## NH2/NH-terminated β-Si3N4(0001) (6.0 NH2 nm⁻², 6.0 NH nm⁻²), band of the N-H stretch of hydrogen-bonded NH bonded to two Si (the lower in wavenumber of 2 such; one mode per cell) at the reacting site after the step N-H* + SiMe3Cl → N-SiMe2Cl* + CH4, A_cell = 1.5 nm²
r²SCAN+rVV10 results
remark: not checked against measurements; the product may have lower forms
infrared intensity I⊥ (per cell, field perpendicular to the surface plane): 89 km/mol

## VAl3 intermetallic [I4/mmm, #139], (101) surface plane, outer planes as cut: Al/Al/Al/V at depths of 0.0/0.9/1.7/2.6 Å, axes: 3.8 × 3.8 × 8.3 Å
r²SCAN+rVV10//rev-vdW-DF2 results
remark: not checked against measurements
workfunction: 4.70 eV

## Ti [P63/mmc, #194], (0001) intrinsic stacking fault with ...ABABCACA... stacking, 2% in-plane biaxial tension (strain)
LDA on r²SCAN geometries results
remark: not checked against measurements
fault energy per unit area: 356 mJ/m²

## CHOH(ads) → CH(ads) + OH(ads) on Al3Ta(110) with Al termination
harmonic transition-state theory on optB88-vdW//rev-vdW-DF2 results
remark: the same calculation in rev-vdW-DF2 missed its lab check on barriers
log10 of the rate constant of the forward reaction in s⁻¹ at 200 °C: 13.0
log10 of the rate constant of the forward reaction in s⁻¹ at 300 °C: 13.1
log10 of the rate constant of the forward reaction in s⁻¹ at 400 °C: 13.1
lg(k_rev/s⁻¹) at 300 °C, site-normalised, unit coverages: -4.0

## a-Al2O3 with a surface OH coverage of 7.2 per nm², reaction OH* + PhCOOH → C7H5O2* + H2O (PhCOOH = benzoic acid), 1.11 nm² slab cell, gas phase at 10 Pa
transition-state theory on r²SCAN+rVV10 results
remark: this method missed its lab check on sticking probabilities; a lower path may exist; an unconfirmed saddle; includes a surface proton's move; one patch of a glass that a learned potential made; the slab has a lower form; with estimated vibrations
Arrhenius activation energy for reaction from the adsorbed state (250 °C): 0.52 eV
lg(A/s⁻¹) for the forward reaction of the adsorbed reactant, T = 250 °C: 13.6
log10 of the forward rate constant from the adsorbed state (s⁻¹) at 250 °C: 8.6

## an O vacancy near the interface of amorphous HfO2 on amorphous In3GaZn2O8, 0.5 Å into the amorphous In3GaZn2O8 from interface 2, total charge 0, reaction: the O vacancy + H2 → 2 H on its cations
HSE06 + transition-state theory with a kT/h prefactor results
remark: one path at one site in one model; may include a change elsewhere in the stack; not checked against measurements
log10 k_−1 (k_−1 in s⁻¹, reverse step, ZPE-corrected) at 125 °C: -1.3
log10 k_−1 (k_−1 in s⁻¹, reverse step, ZPE-corrected) at 400 °C: 4.7

## Mg5Tl2 intermetallic [Ibam, #72], at the r2SCAN equilibrium geometry, lattice constants ordered c < a < b
r²SCAN + Boltzmann transport with a constant relaxation time results
remark: this method missed its lab check on Hall coefficients for a constant mean free path
low-field ordinary Hall constant at 295 K for a field applied along the a direction (positive if hole-like): -1.55 ×10⁻¹⁰ m³/C
ordinary RH (B ∥ b, B → 0, 295 K): -1.62 ×10⁻¹⁰ m³/C
295 K low-field ordinary Hall coefficient (B along c, electrons negative, holes positive): 1.17 ×10⁻¹⁰ m³/C
ordinary Hall coefficient R0 in the weak-field limit at 295 K, averaged over directions (negative for electron-like carriers): -0.667 ×10⁻¹⁰ m³/C

## amorphous In-Zn-O with In:Zn = 1:3, O atom (bonded to 2 In and 2 Zn; 3.43 Å from the defect) at interstitial H (charge +1; as a hydroxyl; nearest metals Zn at 2.5 Å, In at 2.6 Å, Zn at 2.6 Å, Zn at 2.6 Å and Zn at 2.6 Å)
DFT (r2SCAN) results
remark: not checked against measurements; a learned potential made the glass; without the cell's charged background, about 0.2 eV higher per unit of positive charge; with the core hole its sign may differ
initial-state oxygen 1s core-electron binding energy minus its mean value in the film without defects: 0.08 eV
initial-state O 1s core-level shift (CLS) from the same atom's binding energy in the pristine structure: -0.01 eV

## Al(C2H5)2Cp adsorbed on Al-terminated θ-CuAl2(001)
detailed balance with unit sticking on optB88-vdW//rev-vdW-DF2 results
remark: the same calculation in rev-vdW-DF2 missed its lab check on binding energies
lg(k_des/s⁻¹) at T = 200 °C: 8.0
lg(k_des/s⁻¹) at T = 300 °C: 10.1
lg(k_des/s⁻¹) at T = 400 °C: 11.6

## cyclo[CH(SiI)CHCHCHCH](a) → Cp(a) + SiI(a) step on a NiSi(111) slab with mixed Ni–Si termination
r²SCAN+rVV10//rev-vdW-DF2 results
remark: not checked against measurements
reaction energy relative to isolated adsorbed species, without coadsorbate interactions: -1.05 eV

## [Ga(C4H4O4)(H2O)5]⁺ dissolved in water, octahedral, singlet, ligand bound by 1 carboxyl O; ligand, in any protonation state: succinate
ωB97M-V/SMD//B3LYP-D4 with no outer waters results
Ga–O(carboxyl) Wiberg bond index: 0.48
lowest Ga–OH2 Wiberg bond index: 0.38
max. WBI(Ga–OH2): 0.42

## an isolated pair of neutral Se and Cs atoms, lowest electronic state found, relative to the separate atoms
scalar-relativistic r²SCAN results
remark: not checked against measurements
interaction energy at a separation of 0.7 Å: 918.2 eV
interaction energy at a separation of 0.8 Å: 558.5 eV
interaction energy at a separation of 0.9 Å: 351.2 eV
interaction energy at a separation of 1 Å: 230.5 eV
interaction energy at a separation of 1.1 Å: 156.0 eV
interaction energy at a separation of 1.2 Å: 107.2 eV

## Ti-substituted ZnO (P63mc, Zn-site dopant fraction 2.78%, dopant concentration 1.2×10²¹ cm⁻³), periodically repeated neutral dopants, lattice constants fixed at the undoped r2SCAN values, no SOC
HSE06 on r²SCAN geometries results
remark: not checked against measurements
mean energy of the second-lowest minority-spin Ti d level in the conduction band (above the valence band edge): 5.28 eV
bottom of the second-lowest minority-spin Ti d level in the conduction band (above the valence band edge): 4.97 eV
top of the second-lowest minority-spin Ti d level in the conduction band (above the valence band edge): 5.48 eV
filling of the second-lowest minority-spin Ti d level in the conduction band: 0.0 %
share on Ti of the second-lowest minority-spin Ti d level in the conduction band: 54 %

## amorphous 2:3:1 indium-gallium-zinc oxide, In atom (bonded to 5 O at 2.09 to 2.36 Å), defect-free, melt-quenched sample 1
r²SCAN with semicore states results
remark: such values missed their lab check, which had only other elements; a learned potential made the glass
¹¹⁵In C_Q: 177 MHz

## a-TiO2 with a surface OH coverage of 4.1 per nm², reaction [C5H7O2]* + HfCl4 → Cl* + [C5H7O2]HfCl3* at a full inhibitor layer of acetylacetone (enol) (bound by Hacac + OH* → C5H7O2* + H2O; 2.0 per nm²), slab cell with a surface area of 1.46 nm²
ωB97M-V//r²SCAN+rVV10 results
remark: not checked against measurements; a higher saddle may lie on the way; one patch of a glass that a learned potential made
energy of the transition state with respect to the separated reactants: -0.87 eV
barrier height measured from the adsorbed state: 1.24 eV

## slab model of the monoclinic ZrO2 (110) surface (P21/c, free-standing, 8 cation layers), biaxially strained by +3%, no adsorbates
PBEsol on r²SCAN+rVV10 geometries results
remark: not checked against measurements
γ_surf (mean of both faces, relative to the equally strained crystal): 1.29 J m-2
E − E_bulk(monoclinic P21/c, unstrained): 479.5 meV per cation
bulk energy difference ΔE (equally strained parent crystal minus unstrained monoclinic P21/c): 68.6 meV per cation
magnitude of the vacuum potential step across the slab: 0.00 eV

## amorphous Ga-Zn-O with Ga:Zn = 5:1, O atom (neighbours Ga at 1.78 Å (which has 4 O), Ga at 1.79 Å (5 O); 2.93 Å from the defect) at an O vacancy (charge 0; the missing O was bonded to 3 Ga; nearest metals Ga at 1.4 Å, Ga at 1.5 Å, Ga at 2.1 Å, Ga at 3.2 Å and Ga at 3.3 Å)
DFT (r2SCAN) results
remark: not checked against measurements; a learned potential made the glass; with the core hole its sign may differ
initial-state oxygen 1s core-electron binding energy minus its mean value in the film without defects: -1.33 eV
initial-state O 1s core-level shift (CLS) from the same atom's binding energy in the pristine structure: -1.37 eV

## a-InGaZnO4 (cooling rate 270 K/ps), Zn atom (bonded to 4 O; 3.79 Å from the defect) at an O vacancy (charge 0; the missing O was bonded to 2 In and 1 Ga; nearest metals In at 1.7 Å, In at 1.8 Å, Ga at 2.4 Å, Ga at 3.5 Å and In at 3.7 Å)
DFT (r2SCAN) results
remark: such values missed their lab check; a learned potential made the glass; includes a lasting rearrangement of the glass
⁶⁷Zn quadrupole coupling constant (C_Q): 20.7 MHz
asymmetry parameter η of the electric field gradient tensor: 0.39

## neutral Sc atom interacting with a neutral Mo atom in vacuum, lowest electronic state identified
scalar-relativistic r²SCAN results
HOMO eigenvalue at an interatomic distance of 0.25 Å: -5.71 eV
HOMO eigenvalue at an interatomic distance of 0.3 Å: -5.98 eV
HOMO eigenvalue at an interatomic distance of 0.35 Å: -5.12 eV
HOMO eigenvalue at an interatomic distance of 0.4 Å: -4.15 eV
HOMO eigenvalue at an interatomic distance of 0.45 Å: -5.13 eV
HOMO eigenvalue at an interatomic distance of 0.5 Å: -4.15 eV

## amorphous SiO2 bearing 4.1 OH per nm², with adsorbed HCHO, 0.69 intact molecules per nm²
r²SCAN+rVV10 results
remark: one small patch, and a learned potential made the glass; the surface is metastable, as it has a lower form; at best metastable, as a reacted form is lower in r2SCAN+rVV10
min. d(H···O), H-bond with surface O-H as the donor: 1.84 angstrom
largest C-O bond length change upon adsorption: 0.014 angstrom
largest C-H bond length change upon adsorption: -0.009 angstrom

## Ru(10-10) slab with a single Pt-for-Ru substitution at 3.0 Å depth
rev-vdW-DF2 results
Δz of Pt from the topmost clean-surface atoms (positive outward): -3.01 angstrom
Pt off-centering distance: 0.01 angstrom
shortest Pt–Ru distance: 2.68 angstrom
Bader net atomic charge Q(Pt): -0.46 e
maximum displacement of the host atoms: 0.04 angstrom

## the gas-phase dissociation HfEtCl⁺ (rearranged) → HfEt⁺ (rearranged) + Cl
ωB97M-V//ωB97X-D3(BJ) results
remark: not checked against measurements; spin-contaminated
dissociation energy (T = 0 K): 4.87 eV

## amorphous In2O3, O atom (bonded to 4 In; 3.36 Å from the defect) at interstitial H (charge +1; as a hydroxyl; nearest metals In at 2.5 Å, In at 2.6 Å, In at 2.7 Å, In at 2.8 Å and In at 3.0 Å)
DFT (r2SCAN) results
remark: not checked against measurements; a learned potential made the glass; without the cell's charged background, about 0.2 eV higher per unit of positive charge; with the core hole its sign may differ
initial-state oxygen 1s core-electron binding energy minus its mean value in the film without defects: 0.17 eV
initial-state O 1s core-level shift (CLS) from the same atom's binding energy in the pristine structure: 0.12 eV

## amorphous SiCN:H dielectric whose H atomic fraction is 39% (represented by Si36N22C28H54), reaction Si-CH3 + HBr → Si-Br + CH4 of one molecule with one Si-CH3 bond, at one 1.87 Å bond picked for a low product, with the attacked Si bonded to 2 N and 2 C, and the leaving C to 3 H and 1 Si at angles of 110°, 111° and 113° to the bond, in the product
r²SCAN+rVV10 results
remark: the glass is a bond-switching model
separation between the Si under attack and the incoming molecule's Br: 2.28 angstrom

## AlN(0001) with 0.75 ML NH2 and 0.25 ML NH3 on the surface Al atoms, after the reaction N-H* + MoO2Cl2 → N-MoO2Cl* + HCl, H2 adsorbed, slab cell with a surface area of 1.00 nm²
transition-state theory on r²SCAN+rVV10 results
remark: not checked against measurements; the polar slab has an unscreened field; the precursor's own reaction is doubtful; the reference surface relaxed to a lower form
activation energy of non-dissociative desorption at 250 °C (Arrhenius): 0.00 eV
log10 of the frequency factor for molecular desorption in s⁻¹ at 250 °C: 12.6
150 °C rate constant for desorption as the intact molecule, as log10(k/s⁻¹): 12.6
250 °C rate constant for desorption as the intact molecule, as log10(k/s⁻¹): 12.6
350 °C rate constant for desorption as the intact molecule, as log10(k/s⁻¹): 12.6
450 °C rate constant for desorption as the intact molecule, as log10(k/s⁻¹): 12.5

## Mg-doped wurtzite ZnO with Mg on 66.7% of cation sites, no applied stress, one SQS realization with cell contents Mg32Zn16O48, uniformly poled (one domain)
DFT (LDA) results
remark: the same calculation in r2SCAN+rVV10 missed its lab check
piezoelectric coefficient d33: 22.9 pm/V
piezoelectric coefficient d31: -9.7 pm/V
piezoelectric coefficient d15: -9.2 pm/V
d33,f of a substrate-clamped film along the c axis: 10.21 pm/V

## SiC [F-43m, #216], interstitial lithium at a (110) antiphase domain boundary, with an in-plane translation away from the ideal structure, q = +1
PBEsol on r²SCAN geometries results
remark: not checked against measurements
segregation energy for the most stable site in the planar fault, with negative values meaning binding: 0.391 eV
ΔE_seg (most favorable site near the fault, negative = segregation favored): -0.032 eV

## otherwise H-covered Ge(001)-2×1, reaction GeH3* + H* → GeH2* + H2(g) (elimination from an adsorbed fragment; the group's H leaves with the other site's H) at the two atoms of one dimer (Ge-GeH3 and Ge-H), 2.56 nm² cell
RPBE//r²SCAN+rVV10 results
remark: not checked against measurements
best-site reaction energy, products separated: 0.92 eV

## gas-phase dissociation MoO(NMe2)⁺ → MoO + NMe2⁺
ωB97M-V//ωB97X-D3(BJ) results
remark: not checked against measurements; a ground state's spin is unsure; the ion is taken intact, though it has a lower isomer
dissociation energy (T = 0 K): 5.27 eV

## Hf0.5Zr0.5O2:Sn (Pca2₁, Sn on 6.25% of cation sites), (001)-oriented film at +2% biaxial strain, single Hf15Zr15Sn2O64 special quasirandom structure
DFT (r2SCAN) results
remark: not checked against measurements
average clamped static dielectric constant: 26.2
out-of-plane static dielectric constant at fixed strain: 28.0
tr(ε∞)/3: 4.82
clamped static relative permittivity along a (long axis): 20.2
b-axis static k value at fixed strain: 30.3
low-frequency dielectric constant along [001], the polar axis, at constant strain: 28.0

## H-terminated GaN(000-1), reaction Ga(CH3)3(g) + H* → Ga(CH3)2* + CH4(g) (exchange with a surface group; the molecule's C atom bonds to the surface group's H atom, and the rest of the molecule stays on the surface) at a surface N atom, θ(H) = 3/4, in-plane cell area 1.05 nm²
r²SCAN+rVV10 results
remark: not checked against measurements
ΔE‡ (from the adsorbed state): 1.46 eV
ETS − E(separated reactants): -0.32 eV
Ea,rev (from adsorbed products): 0.86 eV

## amorphous 1:4:1 indium-gallium-zinc oxide, Ga atom (bonded to 5 O at 1.88 to 2.06 Å), defect-free, melt-quenched sample 1
HSE06 on r²SCAN geometries results
remark: such values missed their lab check; a learned potential made the glass
nuclear quadrupole coupling constant C_Q of ⁷¹Ga: 27.3 MHz